Simulation summary

Sc3Pd2NiSn3 (P31m) by HSEsol → density of states within about 0.4 eV of the Fermi level 0.249 states/eV per atom